Computed values

Experiment gives MgO (Fm-3m) a Young's modulus of 300 GPa (298 K). Experiment gives MgO (rock salt, Fm-3m) a shear modulus of 130 GPa (293 K). Calculations on MgO in P63/mmc with r2SCAN yield a shear modulus of 123 GPa and a Young's modulus of 296 GPa.
With r2SCAN+D4, we obtain for Mo3S6Br2 in Amm2 a net magnetic moment of 0.00 μB per atom.